Calculated properties

Task: estimate the PET-MAD-S 1.6 (machine-learned potential) result for Cd7S4Se3 in Imm2.
Answer: formation energy per atom -0.80 eV atom⁻¹

Task: estimate the HSE06 hybrid DFT result for Ga4GeBi2Se in I-42m.
Answer: formation energy per atom -0.15 eV atom⁻¹

Task: estimate the r²SCAN+rVV10 result for Sc3ZrTi2Co6 in Cmmm (remark: doubtful: it includes the strain energy of another functional's geometry).
Answer: formation energy per atom -0.38 eV atom⁻¹

Q: What does HSE06 hybrid DFT give for InRb2CsI6 in R3 (remark: doubtful: it includes the strain energy of another functional's geometry)?
A: The formation energy per atom is -1.29 eV atom⁻¹.

Task: estimate the OFR2 result for GaTiB in P-6m2.
Answer: formation energy per atom -0.32 eV atom⁻¹

Task: estimate the RPA@PBEsol result for ZnCoFeV in F-43m (remark: doubtful: it includes the strain energy of another functional's geometry).
Answer: formation energy per atom -0.10 eV atom⁻¹

Task: estimate the DFT (PBEsol) result for ordered Ba0.5Ca0.5WO4 in I-4m2.
Answer: formation energy per atom -2.62 eV atom⁻¹

Task: estimate the HSE06 hybrid DFT result for Sr4N2HBr in R-3m (remark: doubtful: it includes the strain energy of another functional's geometry).
Answer: formation energy per atom -0.99 eV atom⁻¹